First-principles data

the reactant complex of the gas-phase ligand exchange MoO(CH3)3Cl + Al(CH3)3 → MoO(CH3)4 + Al(CH3)2Cl, singlet by r2SCAN-D4//ωB97X-D3(BJ) (remark: not checked against measurements) -> ΔH_298 with respect to the isolated reactants -60.7 kJ/mol
the product complex of the gas-phase ligand exchange SiH2F2 + AlH3 → SiH3F + AlH2F, singlet by ωB97M-V//ωB97X-D3(BJ) (remark: not checked against measurements) -> ΔH_298 with respect to the isolated reactants -89.8 kJ/mol
the product complex of the gas-phase abstraction WBr5 + GeH3 → WBr4 + GeH3Br, triplet by ωB97M-V//ωB97X-D3(BJ) (remark: not checked against measurements; strong spin-orbit coupling is left out) -> ΔH_298 with respect to the isolated reactants -215.0 kJ/mol
initial complex of WH₂(O)Cl₂ with AlH₃ on the gas-phase ligand-exchange pathway to WH₃(O)Cl + AlH₂Cl, multiplicity = 1 by PW6B95-D3(BJ)//ωB97X-D3(BJ) (remark: not checked against measurements) -> ΔH_298 with respect to the isolated reactants -133.9 kJ/mol
initial complex of Si(OCH₃)₄ with Zn(C₂H₅)₂ on the gas-phase ligand-exchange pathway to Si(CH₂CH₃)(OCH₃)₃ + Zn(C₂H₅)(CH₃O), multiplicity = 1 by PW6B95-D3(BJ)//ωB97X-D3(BJ) (remark: not checked against measurements) -> ΔH_298 with respect to the isolated reactants -32.5 kJ/mol
the reactant complex of the gas-phase protolysis In(CH3O)2(CH3) + CH3OH → In(CH3O)3 + CH4, singlet by r2SCAN-D4//ωB97X-D3(BJ) (remark: not checked against measurements) -> ΔH_298 with respect to the isolated reactants -74.7 kJ/mol
gas-phase ligand-exchange intermediate (reactants Mo(CH₂CHCH₂)₄ + AlCl₃, products Mo(CH₂CHCH₂)₃Cl + Al(CH₂CHCH₂)Cl₂), spin singlet, original and newly formed bonds coexisting by PW6B95-D3(BJ)//ωB97X-D3(BJ) (remark: not checked against measurements) -> ΔH_298 with respect to the isolated reactants -45.1 kJ/mol
intermediate of the gas-phase ligand exchange PtH2(MeCp)(CH3) + AlH3 → PtH3(MeCp) + AlH2(CH3), spin singlet, original and newly formed bonds coexisting by PW6B95-D3(BJ)//ωB97X-D3(BJ) (remark: not checked against measurements) -> ΔH_298 with respect to the isolated reactants -28.9 kJ/mol
the reactant complex of the gas-phase protolysis Cu(acac)2 + (CH3)2NNH2 → Cu(CH3N(CH3)NH)(acac) + Hacac, doublet; Hacac: acetylacetone (enol), acac: acetylacetonate by PW6B95-D3(BJ)//ωB97X-D3(BJ) (remark: not checked against measurements) -> ΔH_298 with respect to the isolated reactants -52.6 kJ/mol
prereactive complex in the gas-phase abstraction reaction of Br atoms with Ga(CH₃)₃ forming Ga(CH₂)(CH₃)₂ and HBr, 2S+1 = 2 by PW6B95-D3(BJ)//ωB97X-D3(BJ) (remark: not checked against measurements) -> ΔH_298 with respect to the isolated reactants -113.4 kJ/mol
reactant adduct in the vapor-phase protolysis step InFI₂ + HI → InI₃ + HF, multiplicity = 1 by PW6B95-D3(BJ)//ωB97X-D3(BJ) (remark: not checked against measurements) -> ΔH_298 with respect to the isolated reactants -31.5 kJ/mol
exit-channel complex of the protolysis NbHF₄(g) + H₂(g) → NbH₂F₃(g) + HF(g), multiplicity = 1 by PW6B95-D3(BJ)//ωB97X-D3(BJ) (remark: not checked against measurements) -> ΔH_298 with respect to the isolated reactants 132.2 kJ/mol
product complex for the gas-phase ligand-exchange reaction RhHCl₂ + BH₃ → RhH₂Cl + BH₂Cl, multiplicity = 3 by PW6B95-D3(BJ)//ωB97X-D3(BJ) (remark: not checked against measurements) -> ΔH_298 with respect to the isolated reactants -131.9 kJ/mol
pre-reactive complex in the gas-phase reaction of TiBr₄ with CH₃C(O)OH forming Ti(CH₃C(O)O)Br₃ and HBr, multiplicity = 1 by ωB97M-V//ωB97X-D3(BJ) (remark: not checked against measurements) -> ΔH_298 with respect to the isolated reactants -45.1 kJ/mol
precursor complex for gas-phase protolysis, WOF₄ + (CH₃)₃CNH₂ → WO((CH₃)₃CNH)F₃ + HF, multiplicity = 1 by PW6B95-D3(BJ)//ωB97X-D3(BJ) (remark: not checked against measurements) -> ΔH_298 with respect to the isolated reactants -115.5 kJ/mol
RhH(CO)₃···CH₃CH₂I precursor complex on the gas-phase oxidative-addition pathway to RhH(C₂H₅)I(CO)₃, multiplicity = 1 by ωB97M-V//ωB97X-D3(BJ) (remark: not checked against measurements) -> ΔH_298 with respect to the isolated reactants -27.4 kJ/mol